Calculated properties

| compound | symmetry | case | method | remark | result |
|---|---|---|---|---|---|
| wurtzite AlN | P63mc | Ga on Al's site next to a vacancy of N, charge +2, spin 1/2, about Cs symmetry, nucleus: Al with 4 N at 1.87 to 1.91 Å, 3.02 Å from the atom with the most spin, mean of 2 alike | DD-PBE0 on HSE06 geometries | the sign means little, as η is near 1 | ²⁷Al nuclear quadrupole coupling constant (NQCC) 2.66 MHz |
| α-Al2O3 | - | C_O-Y_Al complex, charge +1, spin 1/2, about C1 symmetry, nucleus: Al with 5 O at 1.86 to 1.99 Å and 1 C at 2.10 Å, 2.1 Å from the atom with the most spin | DD-PBE0 on HSE06 geometries | a lower, rearranged state exists | ²⁷Al nuclear quadrupole coupling constant (NQCC) -3.53 MHz; atomic spin population (Voronoi partitioning) 0.032 electrons |
| ZrHfO4 | Pc | Al_Zr-F_O complex, polar orthorhombic phase, Hf and Zr in alternate (001) planes, charge +1, spin 1/2, on the O site with 2 Hf and 1 Zr at a mean 2.11 Å, about C1 symmetry, nucleus: Al with 5 O at 1.87 to 1.97 Å, part of the defect, 1.89 Å from the atom with the most spin | r²SCAN on HSE06 geometries | a lower, rearranged state exists | ²⁷Al nuclear quadrupole coupling constant (NQCC) 10.3 MHz; atomic spin population (Voronoi partitioning) -0.011 electrons |
| rutile SnO2 | - | Al_Sn-Al_Sn complex, charge -1, spin 1/2, about Cs symmetry, nucleus: Al with 6 O at 1.87 to 2.16 Å, part of the defect, 2.16 Å from the atom with the most spin | HSE06 | - | ²⁷Al nuclear quadrupole coupling constant (NQCC) -3.92 MHz; electric field gradient asymmetry parameter 0.70; atomic spin population (Voronoi partitioning) -0.007 electrons; atomic s spin population ρs (PAW sphere) -0.001 electrons; p contribution to the site's PAW-sphere spin magnetisation -0.003 electrons; d-projected spin magnetization within the atom's PAW sphere -0.001 electrons |